DFT results

1. Sn2Co4CuMn [P4/mmm, no. 123], superlattice with a 1 + 1 repeat: PBEsol computed energy gap 0.00 eV
2. SnZrS2TeSe [Cc, no. 9], superlattice with a 1 + 1 repeat: PBEsol average volume per atom 25.6 Å3/atom